a-SiO2/a-InGaZnO4 stack, Si atom (bonded to 3 O at 1.62 to 1.65 Å and 1 Si at 2.39 Å; 1.3 Å from the defect's centre; 3.8 Å into the amorphous SiO2 from the interface) at an O vacancy (charge 0; 3.2 Å into the amorphous SiO2 from the interface) in a stack by HSE06 ΔSCF (remark: atoms' shifts narrowly missed their lab check; one small model of the interface; the frozen core made Si's shifts 12% too large in test molecules) -> core-level Si 2p binding-energy shift (relative to the mean line inside the amorphous SiO2 without the defect) -0.90 eV
TiN(111) with NH adsorbed at 100% of the lattice positions that the next N atoms would occupy, C atom (in C2H6In; bonded to 3 H and In; one of 2 alike) of the adsorbed product of the step N-H* + InMe3 → N-InMe2* + CH4, adsorption density 1.08 nm⁻² by RPBE ΔSCF on r²SCAN+rVV10 geometries (remark: its lab check passed, but had no case like this; an idealized termination; the product may have lower forms; the hole is probably overscreened in this small cell) -> core-level C 1s binding energy (from the Fermi level, calibrated to one measured line) 284.50 eV
the reaction cyclo[CH(SiI3)CHCHCHCH]* → (Cp)* + SiI3* on Si-terminated Mo5Si3(110) by optB88-vdW//rev-vdW-DF2 (remark: not checked against measurements) -> reaction energy (each species adsorbed separately) -0.59 eV
bare bixbyite In2O3(111), surface In atom (bonded to 5 O; 0.9 Å below the adsorbate-free surface's top heavy atom) beside intact adsorbed MoF6, coverage 0.56 per nm² by HSE06 ΔSCF on r²SCAN+rVV10 geometries (remark: its lab check passed, but had no case like this; partly dissociated, with a bond stretched by over 18%; at best metastable, as a reacted form is lower; a bond of the surface opens) -> core-level In 3d5/2 binding-energy shift (relative to the substrate's own line) 0.07 eV
intermetallic Ru2Al3 (I4/mmm), free-standing [110] NW (diameter 0.63 nm), 10-atom Al6Ru4 repeat unit by DFT (r2SCAN) (remark: this method missed its lab check on elements' work functions; magnetic here, unlike the bulk, perhaps spuriously) -> work function 4.36 eV
Se-substituted AlP (F-43m, 1.56% Se occupancy on the P site, 3.8×10²⁰ cm⁻³), neutral dopants arranged periodically, fixed undoped r2SCAN cell, without spin-orbit interaction by LAK on r²SCAN geometries (remark: the same calculation in HSE06 missed its lab check) -> Fermi level above the valence band edge 2.597 eV, optical effective mass of the electrons 0.416 m_e, unscreened plasma energy 1.12 eV
lone Ag adatom at a square-microfaceted A step on Au(111) by transition-state theory on r²SCAN+rVV10 (remark: this method missed its lab check on barriers; only a scale, as the barrier is under 3 kT) -> rate per path of hopping on the terrace (250 °C) 1.2e+11 s⁻¹, rate per path of hopping on the terrace (400 °C) 2e+11 s⁻¹
Ti_Al point defect close to the interface of amorphous Al2O3 on amorphous InGa3Zn2O8, layer: amorphous InGa3Zn2O8, distance from interface 1: 0.0 Å, bonded atoms: 5 O by TASK (remark: one site in one model; one charge is only metastable; the glass itself may hold the carrier) -> transition level above valence band of amorphous InGa3Zn2O8 (+1/0) 3.16 eV
zinc-blende SiGe (F-43m), Co on Si's site, an ordered alloy, charge 0, spin 1/2, about C3v symmetry, nucleus: Co with 4 Ge at 2.35 to 2.40 Å, part of the defect and with the most spin by hybrid DFT (HSE06) (remark: may be spin-contaminated) -> net spin on the atom (in its Voronoi cell) 2.092 electrons, net s spin on the atom (in its PAW sphere) 0.017 electrons, net p spin on the atom (in its PAW sphere) -0.001 electrons, net d spin on the atom (in its PAW sphere) 2.000 electrons
Mg impurity at the hcp-Ru Σ13(31-40)[0001] STGB, solute on the Ru site 2.5 Å away from the interface plane, boundary area of 0.83 nm² per solute atom by DFT (r2SCAN) (remark: this method missed its lab check) -> segregation energy from a substitutional site in bulk Ru (negative if bound) -0.60 eV
Ge(100)-(2×1), with one H on each dimer atom, after replacing 3.1 H per nm² by Br, removal of one surface atom as GeBr2(g), 1.28 nm² cell by HSE06//r²SCAN+rVV10 (remark: not checked against measurements; an upper bound) -> removal energy (at the easiest site found, with any ligands taken from the surface) 3.71 eV
amorphous gallium zinc oxide with an atomic Ga:Zn ratio of 5:1, O atom (bonded to 3 Ga; 3.23 Å from the defect) at an O vacancy (charge 0; the missing O was bonded to 3 Ga; nearest metals Ga at 1.4 Å, Ga at 1.6 Å, Ga at 2.6 Å, Ga at 3.3 Å and Ga at 3.3 Å) by LAK on r²SCAN geometries (remark: such values missed their lab check; a learned potential made the glass; includes a lasting rearrangement of the glass) -> quadrupole coupling C_Q of ¹⁷O 5.21 MHz